{"formula": "NaLi3Ag2Sb2", "sg": "P-4m2", "xc": "r2SCAN", "magnetic moment [μB per atom]": 0.00}
{"formula": "CuBe2InSe4", "sg": "I-42m", "xc": "HSE06", "theoretical minimum direct band gap [eV]": 2.23, "crystal density [g/cm^3]": 5.13, "decomposition energy (negative if stable) [meV/atom]": 50}
{"formula": "Sr2Mg4InGa2AlN8", "sg": "P2/m", "xc": "Meep, on r²SCAN with the gap of HSE06", "wire-grid polarisation extinction ratio for 193 nm light [dB]": 46.1, "transmission of the wire grid at 193 nm [%]": 27}
{"formula": "Mo2Al2GeSi", "sg": "P4mm", "xc": "r2SCAN", "remark": "the magnetic order is undecided", "largest atomic magnetic moment [Bohr magnetons]": 0.32, "volume magnetization μ0M [T]": 0.12, "absolute value of the spin polarization at EF [%]": 15, "energy of the lowest non-ferromagnetic order relative to the ferromagnetic state [meV per magnetic atom]": 6.1}
{"formula": "ZrIr2CdBi2", "sg": "I-42d", "xc": "r²SCAN+rVV10", "ΔHf [eV atom⁻¹]": -0.31}
{"formula": "NbBO4", "sg": "I41/amd", "case": "temperature: 300, mass of: B, mass: 28.1", "xc": "Boltzmann equation in the hybrid HSE06, with B's mass set to 28.1", "wave-like tunneling fraction of κL at 300 K from the HSE06 Boltzmann transport equation with one element's atomic mass altered [%]": 1.17, "relative contribution of four-phonon processes to the scattering of heat-carrying modes at 300 K, from the HSE06 Boltzmann transport equation with the atomic mass of one element modified [%]": 2.2, "phonon mean free path at 50% cumulative lattice thermal conductivity at 300 K (BTE, HSE06, one element's mass changed) [nm]": 81.6, "a-axis lattice thermal conductivity at 300 K (BTE, HSE06, atomic mass of one element modified) [W/(m·K)]": 33.95, "lattice thermal conductivity along the b axis at 300 K from the Boltzmann transport equation in HSE06 with the atomic mass of one element changed [W/(m·K)]": 33.95, "κ_lat,c (300 K, BTE, HSE06, mass substitution on one element) [W/(m·K)]": 48.10}
{"formula": "Zn3Be11S13", "sg": "P1", "xc": "r2SCAN", "magnetic moment [μB per atom]": 0.00}
{"formula": "AgCu2VSe4", "sg": "P-42m", "case": "temperature: 600, bands: hse06, carriers: holes, doping: 19", "xc": "phonons at Γ and the response to a field (r²SCAN)", "relative permittivity εr (static, AMSET input)": 7.6, "effective phonon energy for polar optical scattering [meV]": 19}
{"formula": "YScTe2Se2", "sg": "P21", "xc": "r2SCAN", "shear elastic modulus [GPa]": 23, "modulus of elasticity in tension [GPa]": 57}
{"formula": "CaLa2Si2S2", "sg": "R-3m", "case": "spin-orbit: if heavy", "xc": "r2SCAN", "minimum eigenvalue of the electron-phonon resistivity tensor ρe-ph at 300 K [micro-ohm cm]": 22.96, "electrical resistivity anisotropy ratio (max/min)": 555.81, "Ziman resistivity ρe-ph at T = 77 K (r²SCAN plus SOC correction, if any) [micro-ohm cm]": 3.98, "phonon-limited TCR at 300 K (r2SCAN, including any SOC correction) [% per K]": 0.400, "electron Drude lifetime τD at T = 300 K from r2SCAN, with spin–orbit correction if any [fs]": 10.6, "r2SCAN plasma energy including any spin-orbit correction [eV]": 3.66}
{"formula": "CsCoMn2O6", "sg": "P-31m", "xc": "r²SCAN+U", "volume per atom [Å³ per atom]": 14.9}
{"formula": "keatite (SiO2)", "xc": "GW (G₀W₀@r²SCAN)", "theoretical energy gap [eV]": 9.55, "measured": "SiO2 (quartz, P3121): band gap = 9.0 eV (approximate)"}